DFT results

SOGGA predicts that CaAu4As2 (R-3m) (on the lattice of CaAu4Sb2) has an electronic density of states near the Fermi level (within about 0.2 eV) of 0.239 states/eV per atom. PBEsol predicts that CoPtSi (#129) (uniaxial [001] strain of -2.25%, laterally clamped) has an electronic density of states near the Fermi level (within about 0.2 eV) of 0.760 states/eV per atom, a ΔE vs. the undeformed cell of 7.724 meV/atom and a uniaxial stress (+ tensile, − compressive) of -9.084 GPa. optB86b-vdW predicts that Ir5GaAl4 (#123) (+4.5% shear, axes [110] and [001]) has an electronic density of states near the Fermi level (within about 0.2 eV) of 0.309 states/eV per atom. vdW-DF predicts that Nb2ReSe4Te2 (#156) has an electronic density of states near the Fermi level (within about 0.2 eV) of 0.919 states/eV per atom.